Computed values

Task: estimate the r2SCAN meta-GGA result for GdHO (space group F-43m, #216).
Answer: formation energy -2.41 eV/atom